Computed values

HSE06 run on C10H8Br2Cl2CuN2 (P21/c) finished: computed E_gap = 3.43 eV
r2SCAN run on trigonal intermetallic Zr₂PdAl₆ (P3̄m1, no. 164) finished: CIELAB lightness L* = 79, a* (CIELAB colour) = 2, yellowness (b*) = 2, chroma C* = 2
r²SCAN+rVV10 run on trigonal intermetallic CsRb₃K₂Bi₂ (P3m1, no. 156) finished: energy above the convex hull = 19 meV/atom, cohesive energy = 1.78 eV/atom, mass density = 3.76 g/cm^3, formation energy with SOC = -0.500 eV/atom
r²SCAN+rVV10 run on Pd2Te3Se (C2/m) finished: plasma energy = 3.42 eV, rms band velocity at the Fermi level = 5.58 ×10⁵ m/s, ρ·λ = 24.5 ×10⁻¹⁶ Ω m², ħω_p,min = 2.46 eV, max. plasma freq. = 4.12 eV, figure of merit ρλ along the optimal transport axis = 17.4 ×10⁻¹⁶ Ω m²
r2SCAN run on tetragonal Ca₂RhPd₃As₄ (calcium rhodium palladium arsenide) (P4̄m2, no. 115) finished: real dielectric function ε_1(633 nm) = -7.8, imaginary part of the dielectric constant at a wavelength of 633 nm = 11
r2SCAN run on Zr2ZnAs (P21/m) finished: Zr 4d projected DOS at the Fermi level (states/eV per Zr atom) = 0.77, Zn 3d projected DOS at the Fermi level (states/eV per Zn atom) = 0.022, As 4s projected DOS at the Fermi level (states/eV per As atom) = 0.006, As 4p projected DOS at the Fermi level (states/eV per As atom) = 0.047
r2SCAN run on Sc4MnPt5 (P4/mmm) finished: bulk modulus K = 154 GPa
r2SCAN run on orthorhombic intermetallic Y₂In₃Ga₂ (Cmmm, no. 65) finished: mean atomic volume = 23.8 Å3/atom
r2SCAN run on orthorhombic dihafnium nitride (Hf₂N) (Pnnm, no. 58) finished: interband imaginary permittivity ε″ at 3 eV = 11, interband imaginary permittivity ε″ at 5 eV = 7.5
r²SCAN+rVV10 run on FrHfCl14 (P1) finished: net magnetic moment μ = 0.06 μ_B/atom
r2SCAN run on monoclinic intermetallic MgZn₃Ga (P2₁/m, no. 11) finished: plasma energy = 5.34 eV, rms band velocity at the Fermi level = 9.33 ×10⁵ m/s, ρ·λ = 17.6 ×10⁻¹⁶ Ω m², ħω_p,min = 4.59 eV, max. plasma freq. = 5.70 eV, figure of merit ρλ along the optimal transport axis = 15.3 ×10⁻¹⁶ Ω m²
r2SCAN run on monoclinic B₃Cd₄O₁₀Yb (Cm, no. 8) finished: m(Yb) = 0.93 Bohr magnetons
r2SCAN run on monoclinic intermetallic Sr₄Mg₃Zn₂ (C2/m, no. 12) finished: interband imaginary permittivity ε″ at 0.5 eV = 96, interband imaginary permittivity ε″ at 0.75 eV = 53, interband imaginary permittivity ε″ at 1 eV = 33, interband imaginary permittivity ε″ at 1.25 eV = 21, interband imaginary permittivity ε″ at 1.5 eV = 14, interband imaginary permittivity ε″ at 2 eV = 8.5
r2SCAN run on Chevrel-phase YMo6S8 (R-3) finished: yttrium electric field gradient (V_zz) = -10.7 ×10²¹ V/m², η_Q(Y) = 0.00, molybdenum electric field gradient (V_zz) = 3.64 ×10²¹ V/m², η_Q(Mo) = 0.78, magnitude of e²qQ/h at the Mo site = 1.94 MHz, max. NQR freq. (Mo) = 0.531 MHz
r2SCAN run on ScFeGa5 (P4/mmm) finished: Sc 3d orbital occupancy per atom = 2.1, occupied Sc 3d band centre relative to E_F = -2.35 eV, Fe 3d orbital occupancy per atom = 6.9, occupied Fe 3d band centre relative to E_F = -2.36 eV, Ga 4s orbital occupancy per atom = 1.1, occupied Ga 4s band centre relative to E_F = -6.71 eV
r2SCAN run on orthorhombic Cs₂Ni₃S₄ (cesium nickel sulfide) (Fmmm, no. 69) finished: mean atomic volume = 24.6 Å3/atom
r2SCAN run on rhombohedral intermetallic Co₂PdSn₄ (R3̄m, no. 166) finished: magnitude of the spin contribution to the cobalt magnetic moment in the presence of SOC = 0.32 Bohr magnetons
r2SCAN run on orthorhombic DyAgZrS₄ (dysprosium silver zirconium sulfide) (Imma, no. 74) finished: d_NN(Ag–S) = 2.54 Å, d_NN(Zr–S) = 2.56 Å, d_NN(Dy–S) = 2.71 Å
r2SCAN run on Tm2Au2In (P4/mbm) finished: elastic constant C11 = 141 GPa, elastic constant C12 = 78.4 GPa, elastic constant C13 = 76.5 GPa, elastic constant C33 = 122 GPa, elastic constant C44 = 51.8 GPa, elastic constant C66 = 45.4 GPa
r²SCAN+rVV10 run on tetragonal Ni₅SbTe₂ (I4/mmm, no. 139) finished: interband imaginary permittivity ε″ at 0.5 eV = 28, interband imaginary permittivity ε″ at 0.75 eV = 35, interband imaginary permittivity ε″ at 1 eV = 29, interband imaginary permittivity ε″ at 1.25 eV = 30, interband imaginary permittivity ε″ at 1.5 eV = 29, interband imaginary permittivity ε″ at 2 eV = 15
r²SCAN shifted to the HSE06 gap run on triclinic ZrAl₂B₂₈ (zirconium aluminum boride) (P1, no. 1) finished: index of refraction at 589 nm along a principal axis tilted 30° from a = 3.23, RI at 589 nm (22° from the c axis) = 3.34, refractive index n at 50° from [010] (λ = 589 nm) = 3.49
HSE06 run on rhombohedral Tb₃YS₆ (terbium yttrium sulfide) (R3̄, no. 148) (remark: 4f levels left out) finished: computed smallest direct band-gap energy E_g,dir = 3.58 eV
r2SCAN run on cubic MnZr₄S₈ (manganese zirconium sulfide) (F4̄3m, no. 216) finished: Bader volume averaged over Mn sites = 14.3 Å^3, Bader volume averaged over Zr sites = 12.9 Å^3, Bader volume averaged over S sites = 28.4 Å^3
HSE06 run on monoclinic CdCu₂S₂Se₂Si (C2, no. 5) finished: computed smallest direct band-gap energy E_g,dir = 1.87 eV, computed SOC-corrected band gap = 1.86 eV